First-principles data

When the Cu$_5$Si(10$\bar{1}$0) surface [P$\bar{6}$2m] (11.4 Å film) is calculated with HSE12s, the calculated band gap is 0.00 eV. We ran r2SCAN meta-GGA on the Pb$_5$S$_2$SeTe$_2$(010) surface [Imm2] (12.4 Å film) and found that its surface energy is 0.13 J/m2. When the (010) surface of Ru2Co3Ni2 [Cm] (5.3 Å film) is calculated with HSE06 hybrid DFT (remark: doubtful: it includes the strain energy of another functional's geometry), the surface energy is 1.93 J/m2. When the $\mathrm{V_{Se}}^{0}$ defect in Cd$_3$ZnS$_2$Se$_2$ [Amm2] (32-atom cell) is calculated with TASK, the calculated widest gap near the Fermi level is 1.166 eV and the calculated gap between filled and empty levels is 0.000 eV.